Calculated properties

r2SCAN meta-GGA run on Zn2PaNpO8 (C2/m), 237Np Mössbauer spectroscopy finished: isomer shift against NpAl2 (Np) = -76 mm/s, quadrupole coupling (Np) = -227.80 mm/s, field gradient Vzz (Np) = -116 ×10²¹ V/m², field gradient's asymmetry (Np) = 0.60
r2SCAN meta-GGA run on Y2In3Al3 (Pmmm) finished: states at the Fermi level per eV per atom of its element (Y 4d) = 0.49, states at the Fermi level per eV per atom of its element (In 5s) = 0.092, states at the Fermi level per eV per atom of its element (In 5p) = 0.22, states at the Fermi level per eV per atom of its element (Al 3p) = 0.23
r2SCAN meta-GGA run on Ta2V3Si (R-3m) finished: elastic constant (C11) = 283 GPa, elastic constant (C12) = 150 GPa, elastic constant (C13) = 157 GPa, elastic constant (C33) = 392 GPa, elastic constant (C44) = 107 GPa, elastic constant (C14) = 12.2 GPa
r2SCAN meta-GGA run on Y2Ru3Ir (P63/mmc) finished: absorption of a small sphere in water (400 to 700 nm) = 11 μm²/μm³, absorption of a small sphere in water (700 to 1350 nm) = 3.1 μm²/μm³
r2SCAN meta-GGA run on V3Cr3B4 (Amm2) finished: shear modulus = 219 GPa, Young's modulus = 526 GPa, Poisson ratio = 0.20, density = 6.31 g/cm³, hydrostatic bulk modulus = 293 GPa, universal anisotropy index = 0.02
r2SCAN+rVV10 run on Cs6ZnBr8 (R-3) finished: volume = 40.0 Å³ per atom
r2SCAN+SOC run on SrAl2S4 (Cccm) finished: valence spin splitting = 0.00 meV, valence spin splitting coefficient α = 0.00 eV Å, conduction spin splitting = 0.00 meV, conduction spin splitting coefficient α = 0.00 eV Å
r2SCAN+U run on Mn3Cr2Ti(PO4)6 (P1) finished: magnetisation = 0.19 T
r2SCAN meta-GGA run on Sc2Ni9In (R-3m) finished: formation energy = -0.27 eV per atom
r2SCAN+U run on A-site-ordered perovskite LaCu3Fe4O12 finished: magnetic moment = 0.00 μB per atom
r2SCAN meta-GGA run on Li2ScAlS4 (Imma) finished: formation energy = -1.68 eV per atom
r2SCAN meta-GGA run on Ca3Au3Al (C2/m) finished: mean Bader basin volume (Ca) = 14.9 Å³, mean Bader basin volume (Au) = 37.2 Å³, mean Bader basin volume (Al) = 12.0 Å³
r2SCAN meta-GGA run on Na2EuIO6 (P21/c) finished: electrons per atom (filled shells, Eu 5d) = 1.2, band centre from the valence band top (filled shells, Eu 5d) = -3.25 eV, electrons per atom (filled shells, Eu 4f) = 6.2, band centre from the valence band top (filled shells, Eu 4f) = -1.03 eV, electrons per atom (filled shells, I 5p) = 1.4, band centre from the valence band top (filled shells, I 5p) = -6.18 eV
r2SCAN meta-GGA run on La2Rh8As (Amm2) finished: unscreened plasma energy of free electrons = 3.18 eV, least unscreened plasma energy over polarisations = 2.97 eV, lowest plasmon = 10.22 eV, plasmonic quality −ε1/ε2 at 633 nm = 0.45, sunlight absorbed by an opaque piece = 33 %, daylight through a 10 nm film = 22 %
HSE06 hybrid DFT run on RbKTl2O2 (Cm) finished: calculated least direct gap = 2.56 eV, calculated band gap with spin-orbit coupling = 1.90 eV, calculated least direct gap with spin-orbit coupling = 2.55 eV
r2SCAN meta-GGA run on HoCo4B (P6/mmm) finished: bulk modulus = 171 GPa
r2SCAN meta-GGA run on Pd2Pt9Cu (P4/mmm) finished: calculated band gap with spin-orbit coupling = 0.00 eV
r2SCAN meta-GGA run on La2RhAg (P21/m) finished: mean Bader basin volume (La) = 24.4 Å³, mean Bader basin volume (Rh) = 27.9 Å³, mean Bader basin volume (Ag) = 29.9 Å³
r2SCAN+rVV10 run on RhClF8 (P-1) finished: energy above hull = 0.0 meV/atom, cohesive energy = 2.67 eV/atom, density = 3.61 g/cm³
r2SCAN meta-GGA run on Ni2Pt6B (Fm-3m) finished: nearest neighbours (Pt–B) = 2.06 Å, nearest neighbours (Ni–Pt) = 2.82 Å
r2SCAN meta-GGA run on Pt2AuGa (P4/mmm) finished: elastic constant (C11) = 282 GPa, elastic constant (C12) = 159 GPa, elastic constant (C13) = 176 GPa, elastic constant (C33) = 283 GPa, elastic constant (C44) = 81.0 GPa, elastic constant (C66) = 83.9 GPa
r2SCAN meta-GGA run on Sc6Mg5Bi (Cmmm) finished: formation energy = -0.16 eV per atom
r2SCAN meta-GGA run on Fe2Pd5Pt (Pbam) finished: magnetic moment = 1.14 μB per atom
r2SCAN meta-GGA run on Sr2AgBiO6 (P21/c) finished: formation energy = -1.69 eV per atom